Computed values

SCAN gives ordered W0.5Mo0.5 in No. 47 an electronic DOS in a window of about ±0.4 eV centered on the Fermi energy of 0.481 states/eV per atom.

GGA-PBEsol predicts that NbO4V in No. 109 has an electronic DOS in a window of about ±0.4 eV centered on the Fermi energy of 0.406 states/eV per atom, a spin polarization near the Fermi level of 76.46 % and a maximum site-projected spin moment of 1.621 μB.

GGA-PBEsol gives CMoTi in No. 156 an electronic DOS in a window of about ±0.4 eV centered on the Fermi energy of 0.613 states/eV per atom.

WC gives gallium replacing aluminum in Al2CuNi in No. 123 (Ga doping level: 12.5%) an electronic DOS in a window of about ±0.4 eV centered on the Fermi energy of 0.249 states/eV per atom.